First-principles data

When the initial uptake of dicarbonyl(cyclopentadienyl)(ethyl)ruthenium with no inhibitor on OH-terminated Cu₂O(100) (5.6 bridging groups per nm², a model for native Cu oxide) relative to OH-terminated amorphous SiO₂ (4.1 groups per nm²) (under 10 Pa of precursor) is calculated with transition-state theory on rev-vdW-DF2//r2SCAN+rVV10 (no better than guessing on published processes) (remark: this method missed its lab check on sticking probabilities; first steps on ideal surfaces, not a film's selectivity; one patch of a glass that a learned potential made; the limits are for a further step that takes 1 s or no time; the slab has a lower form; this approach missed its lab check on selectivity; uptake on SiO2 is rough; uptake on oxidised Cu may be too high), the lower limit of log10 of the uptake rate on oxidised Cu over that on SiO₂ at 350 °C is -5.8 and the upper bound of the log10 uptake-rate ratio of oxidised Cu to SiO₂ at 350 °C is -4.6.